DFT results

At the harmonic transition-state theory on optB88-vdW//rev-vdW-DF2 level, the reaction SiCl2F2* → SiCl2F* + F* on Si-terminated IrSi(011) (axes b < a < c) (remark: the same calculation in rev-vdW-DF2 missed its lab check on barriers; further bonds break past the saddle) shows a log10 of the forward rate constant in s⁻¹ (200 °C) of 3.1, a log10 of the forward rate constant in s⁻¹ (300 °C) of 4.6, a log10 of the forward rate constant in s⁻¹ (400 °C) of 5.8, a log10 of the backward rate constant in s⁻¹ (300 °C, per site at unit coverages) of -6.5 and a log10 of the reaction probability per collision from the gas (300 °C) of -7.6.

At the CCSD(T)//ωB97X-D3(BJ) level, the gas-phase DI process e⁻ + GaCl2(NSi2H6) → 2e⁻ + GaCl2⁺ + NSi2H6 (remark: not checked against measurements) shows a thermochemical threshold energy at 0 K of 12.23 eV.

According to HSE06 on r2SCAN geometries, an O atom (bonded to 1 Ga and 2 Zn; 3.11 Å from the defect) at an O vacancy (charge +2; the missing O was bonded to 2 Ga and 1 Zn; nearest metals Zn at 2.2 Å, Ga at 2.3 Å, Ga at 2.6 Å, Zn at 3.3 Å and Zn at 3.5 Å) in amorphous oxide with a metal composition of In:Ga:Zn = 1:2:1 (remark: such values missed their lab check; a learned potential made the glass) has a quadrupole coupling C_Q of ¹⁷O of 4.06 MHz.

According to scalar-relativistic r2SCAN, a pair of neutral Ga and Ru atoms in vacuum (lowest state identified, spin-unrestricted SCF) has a net number of unpaired spins (0.7 Å apart) of 1, a net number of unpaired spins (0.8 Å apart) of 1, a net number of unpaired spins (0.9 Å apart) of 1, a net number of unpaired spins (1 Å apart) of 1, a net number of unpaired spins (1.1 Å apart) of 1 and a net number of unpaired spins (1.2 Å apart) of 1.

According to ωB97M-V//ωB97X-D3(BJ), the gas-phase dissociative ionization e⁻ + Rh(Me-amd)(CO)2 → Rh(Me-amd)(CO)⁺ + CO + 2 e⁻ (Me-amd: N,N'-dimethylacetamidinato) (remark: not checked against measurements) has a thermochemical threshold energy at 0 K of 8.84 eV.

According to ωB97M-V//ωB97X-D3(BJ), the reactant complex of the gas-phase oxygen transfer MoCp2 + N2O → MoOCp2 + N2 (spin triplet) (remark: not checked against measurements) has an enthalpy at 298 K relative to the separated reactants of -11.2 kJ/mol.

According to r2SCAN+rVV10//rev-vdW-DF2, cyclo[CH(SiCl)CHCHCHCH] adsorbed on Ru/Si-terminated CsCl-type RuSi(110) (remark: the same calculation in rev-vdW-DF2 missed its lab check) has a formation energy (against HCl(g), SiH4(g), CH4(g) and H2(g)) of 3.75 eV.

At the r2SCAN level, a vacancy on the silicon sublattice in 4H-silicon carbide in P63mc (charge-state-specific ground-state geometry) (remark: not checked against measurements) shows a relaxation volume (charge -2, Fermi level at the valence band top) of 3.5 Å³, a relaxation volume (charge -2, Fermi level at the conduction band bottom) of 2.8 Å³, a slope of the formation energy with tensile biaxial strain in the (001) plane (charge -2, Fermi level at the valence band top) of 18 meV/% and a slope of the formation energy with tensile strain under uniaxial stress along [100] (charge -2, Fermi level at the valence band top) of 7 meV/%.

According to optB88-vdW//r2SCAN+rVV10, a full inhibitor layer of methoxytrimethylsilane (bound by SiMe3(OMe) → SiC4H11O* + ½ H2) on bare Cu(111) slab (1.48 nm² surface unit cell, packing density 2.7 molecules/nm²) (remark: r2SCAN+rVV10 missed its lab check on layers' densities and losses; the full layer is bonded otherwise than a lone molecule; the full layer is unfavourable at 200 °C and 100 Pa; this layer may not form) has a mean reaction energy per molecule of 0.09 eV and a reaction energy of putting back the most weakly held molecule of 0.03 eV.

At the ωB97M(2)//PBE0-D3(BJ) level, the gas-phase reaction Ti(nPr)Cl3 → TiHCl3 + propene (remark: not checked against measurements) shows a reaction enthalpy at 298 K of 141.3 kJ/mol.

At the r2SCAN+rVV10 level, a freestanding Ga2O3 membrane with (100) faces and 2 cation layers, taken from the β polymorph (C2/m) (clean slab, indexed to a 12.2 × 3.0 × 5.8 Å bulk cell) (remark: this method missed its lab check) shows a change from the bulk in the spacing between cation layers 1 and 2 (counted from the surface, mean of both faces) of -0.4 %.

According to RPBE//r2SCAN+rVV10, the etch step (*N)2SiF2 + HF(g) + HF(g) → (*N)SiF3 + *NH + HF(g) (HF breaking the Si-N back bond, with a second HF as the proton's relay; once the site has reacted with 1 HF) on amorphous Si3N4 surface bearing 4.3 fluorine atoms and 4.3 NH groups per square nanometer (attack on the 1.72 Å bond of the Si with pre-reaction bonds to F (1.58, 1.58 Å) and N (1.72, 1.74 Å), in a cell of 1.16 nm²) (remark: not checked against measurements; its edge-sharing tetrahedra may be unusually reactive; one patch of a glass that a learned potential made; one site of one small amorphous model; the surface is metastable, as it has a lower form) has a reaction energy (from the separated reactants to the separated products) of -0.69 eV and a reaction energy (from the separated reactants to the adsorbed products, before desorption) of -1.07 eV.

At the r2SCAN with spin–orbit coupling + Boltzmann transport with a constant mean free path level, Mn5Si3-type Zr5Si3 in P63/mcm (r2SCAN structure) (remark: the same calculation in r2SCAN missed its lab check; a component's sign depends on the scattering that is assumed) shows an ordinary weak-field Hall coefficient at 295 K (negative if electron-like) (field along a) of -1.23 ×10⁻¹⁰ m³/C, an ordinary weak-field Hall coefficient at 295 K (negative if electron-like) (field along c) of 3.28 ×10⁻¹⁰ m³/C and an ordinary weak-field Hall coefficient at 295 K (negative if electron-like) (averaged over directions) of 0.272 ×10⁻¹⁰ m³/C.

At the PBEsol level, the polar Pca2₁ phase of Hf0.5Zr0.5O2 with 3.12 cat.% Al and 3.12 cat.% Ta (fully relaxed, one Hf15Zr15AlTaO64 SQS, uniform shift-across (SA) switching path through Pbcm, O passing through the cation planes) (remark: not checked against measurements) shows a switching barrier of 148.4 meV per formula unit, an energy of the reversed state relative to the start, with the dopants left in place of -1.1 meV per formula unit and a spontaneous polarization (half the charge switched along c) of 70.0 μC/cm².

According to DD-PBE0 on HSE06 geometries, a defect pair of a vacancy on the gallium sublattice and the hydrogen interstitial in wurtzite gallium nitride (charge -1, spin 1/2, about C1 symmetry, nucleus: N with 4 Ga at 1.95 to 1.96 Å, 2.98 Å from the atom with the most spin, the lower in isotropic coupling's size of 2 such) has an isotropic ¹⁴N hyperfine coupling a of 4.10 MHz, an axial ¹⁴N hyperfine coupling b (A∥ = a + 2b) of 2.03 MHz, a quadrupole coupling eQVzz/h of ¹⁴N of -0.07 MHz and a net spin on the atom (in its Voronoi cell) of 0.035 electrons.

At the r2SCAN+rVV10//rev-vdW-DF2 level, adsorbed CH2CCH on Al-terminated θ-CuAl2(001) (remark: the same calculation in rev-vdW-DF2 missed its lab check) shows a formation energy (against CH4(g) and H2(g)) of 3.30 eV.

At the r2SCAN level, fluorine substituting for oxygen in amorphous indium gallium zinc oxide (In:Ga:Zn = 5:1:3) (charge state +1, fluoride ion, bond lengths F–Zn 2.00 Å, F–In 2.19 and 2.24 Å) (remark: a learned potential made the glass) shows a highest harmonic wavenumber of the defect's atoms, with the host held of 398 cm-1 and a Bader charge of that F of -0.79 e.

At the r2SCAN level, wurtzite AlN with In on 4.17% of the cation sites and Gd on 4.17% of the cation sites (stress-free, one quasi-random Al44In2Gd2N48 cell, single domain) (remark: not checked against measurements) shows an elastic constant C11 of 367 GPa, an elastic constant C12 of 136 GPa, an elastic constant C13 of 109 GPa, an elastic constant C33 of 352 GPa and an elastic constant C44 of 110 GPa.

At the PBEsol level, cubic Li2RhGa in F-43m (remark: not checked against measurements) shows a squared Drude plasma energy of 43.1 eV².

According to B3LYP-D4/C-PCM, water attack on cluster-modeled In2O3 (InF2(H2O)-OIn(OH)2(H2O)) with In-O bond rupture in aqueous solution (+3 explicit H2O, pure H2O, hydrolysis) (remark: this method missed its lab check; the metal has fewer neighbors than in many solids, so may react far more easily than its film; the metal may hold too few waters; ωB97M-V's barriers on metals are below measured ones; forms with a further bridge, which can be much lower, were left out) has a Gibbs energy rise at 25 °C (between the two points that set ωB97M-V's barrier) of 45.5 kJ/mol.

According to ωB97M-V//PBE0-D3(BJ), the gas-phase reaction GeH3I → GeH3 + I has a bond dissociation enthalpy at 298 K of 263.3 kJ/mol, a Gibbs energy of reaction at 298 K and 1 bar of 226 kJ/mol, a Gibbs energy of reaction at 500 K and 1 bar of 200 kJ/mol and a Gibbs energy of reaction at 700 K and 1 bar of 174 kJ/mol.

At the r2SCAN level, the oxygen interstitial in rutile magnesium fluoride in P42/mnm (remark: the spin is unsure; a lower state may be missing; the guest may have taken a host atom's site) shows a unpaired electrons (charge -2) of 0.0.

According to r2SCAN, an O atom (neighbours Zn at 1.92 Å (which has 4 O), In at 2.05 Å (6 O), Zn at 2.11 Å (4 O), In at 2.22 Å (6 O); 2.54 Å from the defect) at interstitial H (charge 0; as H on metal; nearest metals Zn at 1.7 Å, In at 2.3 Å, In at 2.5 Å, In at 3.1 Å and Zn at 3.2 Å) in amorphous oxide with a metal composition of In:Ga:Zn = 5:1:6 (remark: a learned potential made the glass; the structure isn't a minimum in HSE06; this form is never the stable one in HSE06) has an isotropic ¹⁷O hyperfine coupling of -20.1 MHz, a principal ¹⁷O hyperfine value (smallest in size) of -3.1 MHz, a principal ¹⁷O hyperfine value (middle in size) of -3.4 MHz and a principal ¹⁷O hyperfine value (largest in size) of -53.6 MHz.

At the r2SCAN level, dissolved Mo in RuTi in Pm-3m (rich limits set by the pure elements or spontaneous vacancies, ignoring other compounds) (remark: this method missed its lab check; this route is in doubt) shows an equilibrium activation energy of diffusion by Ru vacancies, from its most stable site (Ru-rich) of 7.86 eV and an equilibrium activation energy of diffusion by Ru vacancies, from its most stable site (Ti-rich) of 5.49 eV.

According to RPBE-D3//r2SCAN+rVV10, SiH(NMe2)3 adsorbed on hydroxylated monoclinic HfO2(-111), with 2.3 terminal OH, 2.3 bridging OH and 2.3 H2O per nm² (coverage 0.76 per nm², intact) (remark: not checked against measurements) has an adsorption energy (negative if bound) of -0.87 eV.

According to r2SCAN+rVV10 with HSE06 band edges, a substitutional rhodium impurity at the indium site in zinc-blende indium phosphide in F-43m (optimal growth conditions for doping, Rh at -1.11 eV and In at -0.14 eV on a chemical-potential scale where the pure elements are 0) (remark: not checked against measurements) has a formation energy with Fermi level in mid gap of 2.83 eV.

According to r2SCAN+rVV10//rev-vdW-DF2, Co/Si-terminated CoSi(100) with adsorbed CH3CHCH2 (remark: the same calculation in rev-vdW-DF2 missed its lab check on binding energies; the slab's lower magnetic state isn't used) has a harmonic free energy of adsorption at 10 Pa (200 °C) of -0.16 eV, a harmonic free energy of adsorption at 10 Pa (300 °C) of 0.11 eV and a harmonic free energy of adsorption at 10 Pa (400 °C) of 0.36 eV.

At the transition-state theory on optB88-vdW//r2SCAN+rVV10 (no better than guessing on published processes) level, the initial uptake of (cyclopentadienyl)tris(dimethylamido)hafnium after the inhibitor butanethiol (100 Pa; a layer with a one-molecule gap in each cell wherever it stays) on clean Cu(111) surface versus an a-HfO2 surface with 6.7 OH groups per nm² (10 Pa precursor partial pressure) (remark: r2SCAN+rVV10 missed its lab check on sticking probabilities; first steps on ideal surfaces, not a film's selectivity; one patch of a glass that a learned potential made; this approach missed its lab check on selectivity; uptake on Cu(111) is rough; uptake on HfO2 is rough) shows a log10 of the uptake rate on Cu(111) over that on HfO2 (150 °C) of -23.4 and a log10 of the uptake rate on Cu(111) over that on HfO2 (250 °C) of -19.6.

According to rev-vdW-DF2, SiH2(NEt2)2 adsorbed on bare Co(0001) (coverage 0.68 per nm², reacted: split into SiC8H21N2 (on Co) and H (on Co), 1 Si-H bond opened) (remark: the same calculation in r2SCAN+rVV10 missed its lab check; other products may be lower) has a reactive adsorption energy from the gas (negative if exothermic) of -2.86 eV.

At the ωB97M-V//ωB97X-D3(BJ) level, the gas-phase ion-pair formation e⁻ + GeH2(NMe2)2 → GeH2(NMe2)⁺ + NMe2⁻ + e⁻ (remark: not checked against measurements) shows a thermochemical threshold energy at 0 K of 8.95 eV.

According to HSE06, a substitutional silicon impurity at the nitrogen site in w-aluminum nitride (charge +1, spin 1, about Cs symmetry, nucleus: Al with 4 N at 1.86 to 1.93 Å, 4.7 Å from the atom with the most spin, mean of 2 alike) (remark: the isotropic part lacks core polarization) has a principal ²⁷Al hyperfine value (smallest in size) of 4.46 MHz, a principal ²⁷Al hyperfine value (middle in size) of 4.67 MHz and a principal ²⁷Al hyperfine value (largest in size) of 7.48 MHz.

At the r2SCAN+rVV10 level, the reaction Hacac → acac* + H* (by O-H scission, opening one of the surface's Si-O bonds; Hacac = acetylacetone (enol)) on amorphous SiO2 film surface with an areal OH density of 4.1/nm² (1.45 nm² of surface per supercell) (remark: one patch of a glass that a learned potential made; the slab has a lower form) shows a H-O distance at the transition state (a bond that the reaction forms) of 1.14 Å, a O-Si distance at the transition state (a bond that the reaction forms) of 1.96 Å, a O-H distance at the transition state (a bond that the reaction breaks) of 1.27 Å, a O-Si distance at the transition state (a bond that the reaction breaks) of 1.82 Å and a lower bound on the transition state's imaginary frequency of 759 cm-1.